Simulation summary

| formula | case | functional | remark | result |
|---|---|---|---|---|
| freestanding Hf0.5Zr0.5O2 membrane with (101) faces and 6 cation layers, derived from the polar oIII polymorph (Pca2_1) | P ∥ c, alt. Hf/Zr planes, F⁻ ads. on (+) face, O swapped for F on (−) face, 1 each per 37 Å² | r²SCAN+rVV10 | not checked against measurements | spacing between cation layers 1 and 2 (counted from the polarization's positive face) 1.637 Å; spacing between cation layers 2 and 3 (counted from the polarization's positive face) 1.898 Å; spacing between cation layers 3 and 4 (counted from the polarization's positive face) 1.737 Å; spacing between cation layers 4 and 5 (counted from the polarization's positive face) 1.947 Å; spacing between cation layers 5 and 6 (counted from the polarization's positive face) 1.635 Å |
| slab model of the antipolar orthorhombic Pbca ZrO2 (100) surface (free-standing, 2 cation layers) | indexing cell: 10.1 × 5.3 × 5.1 Å, adsorbates: none | r²SCAN+rVV10 | not checked against measurements | spacing between cation layers 1 and 2 (counted from the surface, mean of both faces) 2.167 Å |
| slab model of the antipolar orthorhombic Pbca HfO2 (211) surface (free-standing, 5 cation layers) | indices referred to a 10.0 × 5.2 × 5.0 Å cell, in-plane lattice parameters optimized, as-cut areas used, clean surfaces | r²SCAN+rVV10 | not checked against measurements | spacing between cation layers 1 and 2 (counted from the surface, mean of both faces) 2.975 Å; spacing between cation layers 2 and 3 (counted from the surface, mean of both faces) 2.967 Å |